Computed values

revPBE+D3 run on Si2GeN4 (P2_1/m, No. 11), S atom occupying a N lattice site (site 4 of 4), 1/16 substitution (remark: doubtful: it includes the strain energy of another functional's geometry) finished: substitution energy = 4.00 eV
LDA run on ZrPI (P3m1, No. 156) finished: formation energy = -1.00 eV per atom
LDA run on InBi2SbS2Te4 (Pm, No. 6), atomically thin sheet, 3-layer stack (remark: doubtful: the gap is so narrow that the bands may be inverted) finished: mean electron effective mass = 0.13 electron masses
PBE run on TaWSi4 (C2/m), (100) surface, 16.0 Å film finished: density of states within about 0.2 eV of the Fermi level = 0.418 states/eV per atom
PBE run on AuCoSi2 (Pmc2_1, No. 26) finished: formation energy = -0.24 eV per atom
r²SCAN+rVV10 run on SnGe4SeTe4 (Cm), P substituting for Te (site 4 of 4), 1 in 12 finished: substitution energy = 0.55 eV
PET-MAD-S 1.6 (machine-learned potential) run on SnSiC2 (R3m, No. 160), In atom occupying a Si lattice site, 1/7 substitution finished: substitution energy = 2.04 eV
rev-vdW-DF2 run on (11-20)-oriented ZnCd2Te3 surface (P3m1, No. 156), d_slab = 9.2 Å (remark: doubtful: it includes the strain energy of another functional's geometry) finished: surface energy = 0.31 J/m²
PBE run on (010)-oriented Pt2SSe2Te surface (Cm, No. 8), d_slab = 7.6 Å finished: density of states within about 0.2 eV of the Fermi level = 0.548 states/eV per atom
PBEsol run on Sn3TeSe5, sheet (remark: doubtful: it includes the strain energy of another functional's geometry) finished: energy of mixing from SnTe2 and SnSe2 as such sheets = 6.995 meV/atom
revPBE run on HfSiO4 (hafnium silicate) (Cmmm, No. 65), (010) surface, d_slab = 13.0 Å (remark: doubtful: it includes the strain energy of another functional's geometry) finished: surface energy = 0.93 J/m²
PBEsol+D3(BJ) run on Hg3CdRbAs3 (Pmm2, No. 25) (remark: doubtful: it includes the strain energy of another functional's geometry) finished: formation energy = 0.02 eV per atom